Calculated properties

| compound | space group | case | theory | DOS within ~0.4 eV of E_F [states/eV per atom] |
|---|---|---|---|---|
| Hf4Zr2CN5 | No. 12 | neutral Hf vacancy (V_Hf), periodic cell with 36 atoms | r2SCAN+SOC | 0.212 |
| D019 MoIr3 | - | Y at the Ir position (Y_Ir), 1 out of 18 | DFT-LDA | 0.733 |